First-principles data

amorphous SiO2 with 4.1 Si-CH3 per nm², B atom (in BCl2; bonded to 2 Cl, and to C of the surface) of reacted BCl3 (split into CH3BCl2 (with CH3 from the slab, with no bond to the surface) and Cl (on Si)), coverage 0.69 per nm²
functional: PBEsol ΔSCF on r2SCAN+rVV10 geometries
remark: its lab check passed, but had no case like this; one small patch, and a learned potential made the glass; other products may be lower
B 1s XPS binding energy referred to the vacuum level of the surface before adsorption and calibrated to a single measured peak: 197.72 eV

β-Si3N4(0001) (6.0 NH2/nm², 6.0 NH/nm²), B atom (in BCl2H5HfN3; bonded to 2 N and 2 Cl) of the adsorbed product of the step Hf-N-H* + BCl3 → Hf-N-BCl2* + HCl (earlier: HfCl4 binds at N-H and loses Cl as HCl, then NH3 replaces the grafted group's Cl with NH2, releasing HCl (three times)), coverage 0.67 × 10¹⁴ cm⁻²
functional: HSE06 ΔSCF on r2SCAN+rVV10 geometries
remark: its lab check passed, but had no case like this; the product may have lower forms
B 1s XPS binding energy referred to the vacuum level of the surface before adsorption and calibrated to a single measured peak: 194.83 eV

hydroxylated α-Al2O3(0001), with 15.3 bridging OH per nm², B atom (bonded to 3 C, and to O of the surface) of intact adsorbed BMe3, coverage 0.73 per nm²
functional: PBEsol ΔSCF on r2SCAN+rVV10 geometries
remark: its lab check passed, but had no case like this
B 1s XPS binding energy referred to the vacuum level of the surface before adsorption and calibrated to a single measured peak: 193.71 eV

clean Si(100)-p(2×2) with buckled dimers, B atom (in B2H6; bonded to 4 H) of reacted B2H6 (rearranged), coverage 0.85 × 10¹⁴ cm⁻²
functional: HSE06 ΔSCF on r2SCAN+rVV10 geometries
remark: its lab check passed, but had no case like this; other products may be lower
B 1s XPS binding energy referred to the vacuum level of the surface before adsorption and calibrated to a single measured peak: 194.11 eV

Ir(111) surface with a 1/4 ML (2×2) oxygen overlayer in fcc hollow sites, B atom (bonded to 3 Cl, and to O of the surface) of intact adsorbed BCl3, coverage 0.98 × 10¹⁴ cm⁻²
functional: r2SCAN ΔSCF on r2SCAN+rVV10 geometries
remark: its lab check passed, but had no case like this; partly dissociated, with a bond stretched by over 18%; a bond of the surface opens
B 1s binding energy (referenced to the Fermi level, calibrated to one measured line): 191.11 eV

Ru(0001), with a quarter layer of O in hcp hollows (2×2), B atom (bonded to 3 H, and to 3 Ru of the surface) of intact adsorbed BH3, coverage 0.99 per nm²
functional: PBEsol ΔSCF on r2SCAN+rVV10 geometries
remark: its lab check passed, but had no case like this; at best metastable, as a reacted form is lower
B 1s binding energy (referenced to the Fermi level, calibrated to one measured line): 188.63 eV

clean RuAl(110) slab, B atom (bonded to 3 C, and to 2 Ru of the surface) of intact adsorbed BMe3, coverage 1.00 × 10¹⁴ cm⁻²
functional: RPBE ΔSCF on r2SCAN+rVV10 geometries
remark: its lab check passed, but had no case like this
B 1s binding energy (referenced to the Fermi level, calibrated to one measured line): 188.87 eV